{"formula": "the aqueous oxidation of the Si-Si bond of Si(OSiH3)(SiH3)2-SiH3 (a cluster model of silicon under its native oxide) by peracetic acid", "case": "3 further explicit waters, etchant at 1 mol/L, multistep oxidation", "xc": "r2SCAN-D4/SMD//B3LYP-D4", "remark": "this method missed its lab check; the change with temperature is unreliable", "log10 of the Eyring rate per bond in s⁻¹ (80 °C, 1 mol/L of etchant)": 2.0}
{"formula": "fluorinated monoclinic HfO2(-111) surface at a F coverage of 18.3 nm⁻²", "case": "reaction Hf* + F* + Hacac(g) → Hf(acac)* + HF(g) at a top Hf atom (originally bonded to already come out onto the surface, 6.3 Å from its site, and has 6 F), after surface restructuring, in a cell of 1.31 nm²", "xc": "RPBE//r2SCAN+rVV10", "remark": "not checked against measurements; the surface has many rebuilt forms, and lower ones may exist; the surface is metastable, as it has a lower form", "reaction energy of the ligand's uptake [eV]": 0.45}
{"formula": "bare RuAl(110)", "case": "Ti atom (in Br3Ti; bonded to 3 Br, and to Ru and 2 Al of the surface) of reacted TiBr4 (split into Br3Ti (on Al and Ru) and Br (on Ru)), coverage 1.00 per nm²", "xc": "PBEsol ΔSCF on r2SCAN+rVV10 geometries", "remark": "not checked against measurements; other products may be lower; less sure for a transition metal in a compound", "core-level Ti 2p3/2 binding-energy shift (relative to Ti bonded to 4 Br in gaseous TiBr4, after adding the adsorbate-free surface's work function) [eV]": -4.48}
{"formula": "perovskite SrTiO3 with 2 Sc substituting for Ti and 1 O vacancy per 8 formula units", "case": "most favorable arrangement found, cell and ions relaxed, space group P1, referred to pseudo-cubic axes a ≤ b ≤ c", "xc": "PBEsol on r2SCAN+rVV10 geometries", "remark": "not checked against measurements", "mean Born effective charge of Sr along a [e]": 2.48, "mean Born effective charge of Sr along b [e]": 2.53, "mean Born effective charge of Sr along c [e]": 2.58, "mean Born effective charge of Sc along a [e]": 4.88, "mean Born effective charge of Sc along b [e]": 4.80, "mean Born effective charge of Sc along c [e]": 5.19}
{"formula": "the gas-phase ion-pair formation e⁻ + SiMe2(OMe)2 → SiMe(OMe)2⁺ + CH3⁻ + e⁻", "xc": "PBE0-D3(BJ)//ωB97X-D3(BJ)", "remark": "not checked against measurements", "thermochemical threshold energy at 0 K [eV]": 10.00}
{"formula": "the gas-phase abstraction Ru(cymene)(tmm) + OH → Ru(cyclo[C(C(CH3)2)CHCHC(CH3)CHCH])(tmm) + H2O", "case": "cymene: p-cymene, tmm: trimethylenemethane", "xc": "ωB97X-D3(BJ)", "reaction entropy at 298 K and 1 bar [J/(mol K)]": 10.7, "zero-point contribution to the reaction enthalpy [kJ/mol]": -3.5}
{"formula": "H-terminated Si(001)-(2×1) under +1.5% biaxial strain", "case": "reaction SiH4(g) + H* → SiH3* + H2(g) (exchange with a surface group; the molecule's Si atom gives one of its own H atoms to the leaving group, and takes the surface's) at a surface Si atom, 2.44 nm² surface cell", "xc": "r2SCAN+rVV10", "remark": "not checked against measurements", "adsorption energy before reaction (negative if bound) [eV]": -0.20, "reaction energy (from the separated reactants to the separated products) [eV]": -0.17, "reaction energy (from the separated reactants to the adsorbed products, before desorption) [eV]": -0.19, "desorption energy of the gaseous product [eV]": 0.02}
{"formula": "the gas-phase reaction [AlMe2I]2 → 2 AlMe2I", "xc": "CCSD(T)//PBE0-D3(BJ)", "dissociation enthalpy at 298 K [kJ/mol]": 112.6}
{"formula": "single antimony atom adsorbed on a suspended GaS monolayer", "xc": "dielectric-dependent range-separated hybrid r2SCAN", "most stable charge with Fermi level in mid gap [e]": 0.00, "highest stable charge [e]": 1, "lowest stable charge [e]": -1}
{"formula": "MoCl on Cl-precovered Mo(110) (7.1 Cl/nm²)", "case": "surface cell area 1.12 nm²", "xc": "rev-vdW-DF2", "shortest bond from adsorbate Mo to surface Mo [Å]": 2.44, "Mo-Cl bond length within the adsorbate [Å]": 2.31}
{"formula": "fcc elemental silver", "case": "W substitutional", "xc": "r²SCAN", "local moment on the solute [μB]": 2.3, "change in the total moment from the defect [μB]": 3.0}
{"formula": "B-substituted ScSi(010) (Sc-terminated, one Sc → B, site depth 4.8 Å)", "case": "axes c < a < b, B relaxes off the site", "xc": "rev-vdW-DF2", "remark": "run without spin, though it may be magnetic", "height of B above the clean surface's top atoms [Å]": -4.19, "displacement of B from the lattice site [Å]": 1.64, "distance from B to the nearest Si [Å]": 2.17, "distance from B to the nearest Sc [Å]": 2.41, "Bader charge of B [e]": -1.20, "largest displacement of a host atom [Å]": 0.43}
{"formula": "the gas-phase dissociation MeCH=NH → CH3CHN + H", "case": "parent molecule: ethanimine", "xc": "B2GP-PLYP-D3(BJ)//ωB97X-D3(BJ)", "remark": "not checked against measurements", "bond dissociation energy at 0 K [eV]": 3.74}
{"formula": "diamond-cubic germanium", "sg": "#227", "case": "Ti substitutional, net magnetization 0 μB (q = 0), 1 μB (q = -1)", "xc": "r²SCAN", "remark": "such barriers missed their lab check, and real ones can be far lower", "classical capture barrier from the configuration-coordinate curves (electron capture at charge 0) [eV]": 0.03, "Marcus capture barrier (electron capture at charge 0) [eV]": 0.03, "classical capture barrier from the configuration-coordinate curves (hole capture at charge -1) [eV]": 1.05, "Marcus capture barrier (hole capture at charge -1) [eV]": 1.06}
{"formula": "m-ZrO2(-111), clean surface", "case": "etch step CH3Cl(g) → CH3 (on 1 O) + Cl (on 1 Zr) (CH3Cl breaking its C-Cl bond), 1.33 nm² surface cell", "xc": "RPBE//r2SCAN+rVV10", "remark": "not checked against measurements", "adsorption energy before reaction (negative if bound) [eV]": 0.09, "reaction energy (from the separated reactants to the product) [eV]": -0.59}
{"formula": "bare α-Al2O3(0001)", "case": "surface Al atom (bonded to 5 O; 1.5 Å below the adsorbate-free surface's top heavy atom; one of 2 alike) beside the adsorbed product of the step HfCl3* → HfCl2* + Cl* (earlier: HfCl4 dissociates at its bond to Cl), coverage 0.73 per nm²", "xc": "r2SCAN+rVV10", "remark": "the product may have lower forms", "shortest bond length Al-O [Å]": 1.78, "longest bond length Al-O [Å]": 1.90}
{"formula": "exchange reaction PtF6(g) + AlH3(g) → PtHF5(g) + AlH2F(g)", "xc": "ωB97X-D3(BJ)", "Pt-F distance (reacting bond in the first reactant) [Å]": 1.82, "Pt-F Mayer bond order (reacting bond in the first reactant)": 0.93, "Hirshfeld charge on the Pt in the first reactant [e]": 1.05, "Al-H distance (reacting bond in the second reactant) [Å]": 1.59, "Al-H Mayer bond order (reacting bond in the second reactant)": 0.95, "Hirshfeld charge on the Al in the second reactant [e]": 0.49}
{"formula": "a-Si3N4 surface model with 4.3 NH2 sites and 4.3 NH sites per nm²", "case": "etch step (*N)2(*NH)Si(NH2) + HF(g) → (*N)2(*NH)SiF + NH3(g) (HF replacing NH2), Si site with initial Si-N bond lengths of 1.71, 1.71, 1.81 and 1.85 Å, cleavage of the 1.71 Å bond, 1.16 nm² surface cell", "xc": "transition-state theory on RPBE//r2SCAN+rVV10", "remark": "r2SCAN+rVV10 missed its lab check on barriers; its edge-sharing tetrahedra may be unusually reactive; one patch of a glass that a learned potential made; one site of one small amorphous model; other bonds change too; the surface is metastable, as it has a lower form", "log10 of the rate of crossing the barrier in s⁻¹ (from the gas at 1 Torr, per free site, 25 °C)": -8.0, "log10 of the rate of crossing the barrier in s⁻¹ (from the gas at 1 Torr, per free site, 250 °C)": -3.7, "log10 of the rate of crossing the barrier in s⁻¹ (from the gas at 1 Torr, per free site, 600 °C)": -1.4}
{"formula": "amorphous SiCN:H with a hydrogen content of 21 at.% (simulation cell Si46N32C26H28)", "case": "reaction Si-N + H2O → Si-OH + H-N of one molecule with one Si-N bond, 3 typical bonds, averaged", "xc": "PBE0-D3(BJ) on r2SCAN+rVV10 geometries", "remark": "barely checked against measurements; the glass is a bond-switching model; this glass's gap and easiest reactions may be those of defects; probably about 0.2 eV too low, to judge by coupled cluster on molecules; many such bonds gave no path; at some sites the attacked bond doesn't fully break; at some sites a higher saddle may lie on the way", "transition-state energy (relative to the free gas and the empty glass) [eV]": 1.59}
{"formula": "lutetium monosilicide", "sg": "#63", "case": "vacant Lu site", "xc": "RPBE", "remark": "the same calculation in r2SCAN missed its lab check on diffusion in compounds", "effective formation energy (stoichiometric crystal at 300 °C) [eV]": 1.85}
{"formula": "O-terminated TiN(111) (1 ML of O on the sites of the next N layer, with H on one third of the O atoms)", "case": "C atom (in C4H8O; bonded to 3 H and C) of reacted butanal (turned into C4H9O2 (with OH from the slab, on Ti)), 1.08 nm⁻² coverage", "xc": "PBEsol ΔSCF on r2SCAN+rVV10 geometries", "remark": "not checked against measurements; an idealized termination; other products may be lower; the hole is probably overscreened in this small cell", "core-level C 1s binding-energy shift (relative to C bonded to 3 H and C in gaseous butanal, after adding the adsorbate-free surface's work function) [eV]": -1.78}
{"formula": "amorphous In-Ga-O with In:Ga = 1:1", "case": "O atom (neighbours Ga at 1.82 Å (which has 4 O), Ga at 1.93 Å (5 O), In at 2.20 Å (5 O)), pristine, quenched model 2, 1 eV broadening, energies calibrated against the measured ZnO peak", "xc": "LAK with a full core hole on r2SCAN geometries", "remark": "such values missed their lab check; a learned potential made the glass", "onset of the O K-edge absorption (where the cross-section reaches 0.25 Mb) [eV]": 532.25, "centroid of the O K-edge absorption (over 528 to 548 eV) [eV]": 538.82, "peak energy of the O K-edge absorption (1st of 4 peaks) [eV]": 533.8, "peak energy of the O K-edge absorption (2nd of 4 peaks) [eV]": 534.9, "peak energy of the O K-edge absorption (3rd of 4 peaks) [eV]": 540.1, "peak energy of the O K-edge absorption (4th of 4 peaks) [eV]": 545.5}
{"formula": "gaseous NiF2⁺", "case": "quartet, cation of: nickel difluoride", "xc": "ωB97X-D3(BJ)", "zero-point energy [eV]": 0.119}
{"formula": "polar o-phase (Pca21) Hf0.5Zr0.5O2 (010) film with 6 layers of metal ions and vacuum on both sides", "case": "-3% in-plane biaxial strain, no adsorbates, polar axis along [001], Hf and Zr on alternating planes", "xc": "r2SCAN+rVV10", "remark": "not checked against measurements", "polar displacement in the film's middle as a share of the bulk's (along the bulk's direction) [%]": 90, "polar displacement of the cations relative to the anions in the film's middle (in-plane magnitude) [Å]": 0.305, "polar displacement of the cations relative to the anions in the film's middle (out-of-plane magnitude) [Å]": 0.000}